Simulation summary

* tetragonal SnPb<sub>3</sub>O<sub>4</sub> (space group I4mm), 2D sheet, 1 monolayer: rVV10 computed band gap E<sub>g</sub> 2.32 eV
* lonsdaleite (C) (space group P6<sub>3</sub>/mmc), (0001) facet, H-capped slab of thickness 6.2 Å: PBEsol computed band gap E<sub>g</sub> 2.62 eV [experiment: bulk C (phase not stated): band gap = 5.5 eV (indirect)]
* tetragonal Zr<sub>2</sub>Rh(101) surface (space group I4/mcm), film thickness 8.4 Å: PBEsol computed band gap E<sub>g</sub> 0.00 eV [experiment: bulk Zr2Rh (I4/mcm): band gap = 0 eV (a metal, no gap)]
* monoclinic Hg<sub>4</sub>S<sub>2</sub>SeTe(010) surface (space group Cm), film thickness 6.5 Å: LDA computed band gap E<sub>g</sub> 1.14 eV
* BaS, (110)-oriented slab, roughly 11 Å in thickness, outermost Ba sites occupied by Pb: GLLB-SC computed band gap E<sub>g</sub> 2.31 eV
* luzonite-type AlGa<sub>3</sub>As<sub>4</sub>: HSE06 computed band gap E<sub>g</sub> 1.70 eV [experiment: Ga0.75Al0.25As (alloy, F-43m): band gap = 1.81 eV (film, 300 K, direct, reflectivity)]
* tetragonal AgI (space group P4/nmm), 2D sheet, 1 monolayer: HSE06 computed band gap E<sub>g</sub> 3.12 eV [experiment: bulk AgI (phase not stated): band gap = 2.8 eV (298 K)]
* trigonal In<sub>2</sub>AlSbAs<sub>2</sub>(11-20) surface (space group P3m1), film thickness 8.7 Å: PBE+D3(BJ) computed band gap E<sub>g</sub> 0.97 eV
* Zn5S3SeTe (space group Imm2), (100) surface, 5.9 Å film: LAK computed band gap E<sub>g</sub> 1.81 eV
* trigonal Ru<sub>2</sub>Ir(0001) surface (space group P-3m1), film thickness 13.2 Å: PBEsol computed band gap E<sub>g</sub> 0.00 eV
* Ta2W2Mo (space group Fmm2), (010) surface, 6.8 Å film: PBEsol computed band gap E<sub>g</sub> 0.00 eV
* trigonal AgCuAl<sub>3</sub> (space group P3m1): LDA computed band gap E<sub>g</sub> 0.00 eV